DFT results

| Crystal | Space group | System | Theory | Result |
|---|---|---|---|---|
| VNbSi2 | R-3m, No. 166 | - | r2SCAN meta-GGA | density of states within about 0.2 eV of the Fermi level 0.779 states/eV per atom; mean Fermi velocity 4.080 10⁵ m/s |
| Fe2CoNi | P4/mmm, No. 123 | (001) in-plane biaxial strain of -0.5% | DFT-LDA | density of states within about 0.2 eV of the Fermi level 1.618 states/eV per atom; mean Fermi velocity 2.107 10⁵ m/s; spin polarisation near the Fermi level 35.08 %; largest spin moment on one atom 1.713 μB; energy relative to the unstrained cell 0.589 meV/atom; mean in-plane stress, positive in tension -1.695 GPa |